Simulation summary

- bixbyite In2O3 in Ia-3, Ir on In's site, charge +2, spin 1, on the In site with 6 O at a mean 2.18 Å, about Ci symmetry, nucleus: In with 6 O at 2.12 to 2.28 Å, 3.37 Å from the atom with the most spin, mean of 2 alike: PBEsol on HSE06 geometries C<sub>Q</sub>(¹¹⁵In) 154 MHz, site spin magnetisation (Voronoi-cell integration) -0.002 electrons
- rutile tin dioxide, point defect In<sub>Sn</sub>, charge +1, spin 1, about C2v symmetry, nucleus: In with 6 O at 2.06 to 2.31 Å, part of the defect, 2.3 Å from the atom with the most spin: PBEsol on HSE06 geometries (remark: not a gapped ground state in this method) C<sub>Q</sub>(¹¹⁵In) 187 MHz, site spin magnetisation (Voronoi-cell integration) -0.007 electrons
- β-gallium oxide in C2/m, V<sub>Ga</sub>-In<sub>Ga</sub> complex, charge -1, spin 1, on the Ga site with 4 O at a mean 1.84 Å and the Ga site with 6 O at a mean 2.00 Å, about Cs symmetry, nucleus: In with 6 O at 2.08 to 2.23 Å, part of the defect, 3.51 Å from the atom with the most spin: DFT-HSE06 C<sub>Q</sub>(¹¹⁵In) 135 MHz, η<sub>Q</sub> 0.36, site spin magnetisation (Voronoi-cell integration) 0.000 electrons
- monoclinic IGZO in P2/m, Li<sub>Zn</sub>-Ga<sub>Zn</sub> complex, Ga and Zn ordered in rows, charge +1, spin 1/2, about C1 symmetry, nucleus: In with 6 O at 2.15 to 2.26 Å, 3.11 Å from the atom with the most spin: PBEsol on HSE06 geometries C<sub>Q</sub>(¹¹⁵In) 200 MHz, site spin magnetisation (Voronoi-cell integration) -0.002 electrons
- monoclinic hafnium oxide in P2<sub>1</sub>/c, H<sub>i</sub>-In<sub>Hf</sub> complex, charge -1, spin 1/2, about C1 symmetry, nucleus: In with 7 O at 2.09 to 2.37 Å, part of the defect, 4.22 Å from the atom with the most spin: r2SCAN on HSE06 geometries (remark: this charge is never the stable one) C<sub>Q</sub>(¹¹⁵In) 126 MHz, site spin magnetisation (Voronoi-cell integration) 0.000 electrons